Compound; Space group; Theory; Result; observed
HfAgSn₂; I4/mmm, no. 139; r²SCAN; "density 10.13 g/cm³; energy above competing phases 111 meV/atom; cohesive energy 4.03 eV/atom; states at Fermi level 0.42 per eV per atom"; -
Au2RuMoO6; Cmmm; r²SCAN; "density 9.49 g/cm³; energy above competing phases 244 meV/atom; cohesive energy 4.55 eV/atom; states at Fermi level 0.14 per eV per atom"; -
PtMoO₅; P2₁, no. 4; r2SCAN+rVV10; "density 7.87 g/cm³; energy above competing phases 34 meV/atom; cohesive energy 5.22 eV/atom"; -
V₂MnH₆; I4/mmm, no. 139; r²SCAN; "density 4.46 g/cm³; energy above competing phases -13 meV/atom; cohesive energy 3.17 eV/atom; states at Fermi level 0.18 per eV per atom"; -
Ba₃Sb₂P₄; P2₁/c, no. 14; r²SCAN; "density 4.66 g/cm³; energy above competing phases 72 meV/atom; cohesive energy 3.65 eV/atom"; -
Sr₂SnWO₆; Cmc2₁, no. 36; r²SCAN; "density 5.18 g/cm³; energy above competing phases 131 meV/atom; cohesive energy 5.73 eV/atom"; -
MgS; F4̄3m, no. 216; r2SCAN+rVV10; "density 2.08 g/cm³; cohesive energy 4.09 eV/atom"; MgS (Fm-3m): density 2.68 g/cm³ (pycnometry), cohesive energy 739 kJ/mol (heats of formation)
In4B; Cmmm; r²SCAN; "density 6.91 g/cm³; cohesive energy 3.09 eV/atom; states at Fermi level 0.38 per eV per atom"; -
Y₃Sn; Pm3̄m, no. 221; r²SCAN; "density 5.56 g/cm³; energy above competing phases 113 meV/atom; cohesive energy 4.37 eV/atom; states at Fermi level 0.63 per eV per atom"; -
LaBiPdS₅; P2₁/c, no. 14; r2SCAN+rVV10; "density 5.81 g/cm³; energy above competing phases 77 meV/atom; cohesive energy 4.33 eV/atom"; -
Ni₃Mn₂GeO₈; R3m, no. 160; r2SCAN+U; "density 5.60 g/cm³; energy above competing phases 62 meV/atom"; -
CoNi₂Cu₂; R3̄m, no. 166; r²SCAN; "density 9.25 g/cm³; energy above competing phases 33 meV/atom; cohesive energy 4.34 eV/atom; states at Fermi level 0.76 per eV per atom"; -
Ge3O5; Pmn21; r²SCAN; "density 5.58 g/cm³; energy above competing phases 54 meV/atom; cohesive energy 4.88 eV/atom"; -
LuMoGe; Pnma, no. 62; r²SCAN; "density 10.21 g/cm³; energy above competing phases 24 meV/atom; cohesive energy 5.19 eV/atom; states at Fermi level 0.42 per eV per atom"; -
RuSi3; P21; r²SCAN; "density 4.75 g/cm³; energy above competing phases 119 meV/atom; cohesive energy 5.38 eV/atom; states at Fermi level 0.08 per eV per atom"; -
CaBe₂As₂; P3̄m1, no. 164; r²SCAN; "density 3.92 g/cm³; energy above competing phases -105 meV/atom; cohesive energy 3.84 eV/atom"; -
Hf3O5; P21/m; r²SCAN; "density 10.38 g/cm³; cohesive energy 7.67 eV/atom; states at Fermi level 0.072 per eV per atom"; -
NaCu₃Os₄O₁₂; Im3̄, no. 204; r2SCAN+U; "density 9.38 g/cm³; states at Fermi level 0.321 per eV per atom"; -
Y₃Ni₆N; Pm3̄m, no. 221; r²SCAN; "density 6.56 g/cm³; energy above competing phases 361 meV/atom; cohesive energy 4.82 eV/atom; states at Fermi level 0.77 per eV per atom"; -
Ru₄B; P6₃/mmc, no. 194; r²SCAN; "density 11.33 g/cm³; energy above competing phases 63 meV/atom; cohesive energy 6.36 eV/atom; states at Fermi level 0.60 per eV per atom"; -
Na₂Cd₂OTe₂; I4/mmm, no. 139; GGA-PBEsol; "density 5.57 g/cm³; energy above competing phases 44 meV/atom"; -
LiCa₂Cu₄FeO₈; P4̄m2, no. 115; r2SCAN+U; "density 5.09 g/cm³; energy above competing phases 115 meV/atom"; -
ScInN; P4/nmm; r2SCAN+rVV10; "density 5.79 g/cm³; energy above competing phases 226 meV/atom; cohesive energy 5.16 eV/atom; states at Fermi level 0.23 per eV per atom"; -
Ca2Lu3Co5C5; P42; r²SCAN; "density 7.16 g/cm³; energy above competing phases 101 meV/atom; cohesive energy 5.46 eV/atom; states at Fermi level 0.54 per eV per atom"; -